GW (G₀W₀@PBE) run on HfZrTiSiO₈ (space group I4̄m2), -1% biaxial strain in the (110) plane finished: computed smallest direct gap = 5.938 eV
PBE+D3(BJ) run on Sn5SbAs6 (space group Cm), -0.5% biaxial strain in the (100) plane (remark: doubtful: it includes the strain energy of another functional's geometry) finished: energy relative to the unstrained cell = -1.240 meV/atom